Crystal & System & Theory & Remark & Result \\
\hline
wurtzite GaN with Zn on 16.7% of the cation sites and Si on 16.7% of the cation sites & (0001) film at +2% biaxial strain, one quasi-random Ga32Zn8Si8N48 cell & r2SCAN & not checked against measurements & k$_{t}$^2 2.5 % \\
aqueous oxidation of the Si-C bond of Si(OH)3-CH3 (a cluster model of a low-k organosilicate) by HO2⁻ & 3 further explicit waters, etchant at 1 mol/L, multistep oxidation & DLPNO-CCSD(T)/CBS//B3LYP-D4 plus ωB97M-V/SMD solvation & this method missed its lab check; the change with temperature is unreliable & log10 of the pseudo-first-order Eyring rate constant per bond in s⁻¹ at 80 °C and 1 mol/L etchant -3.2 \\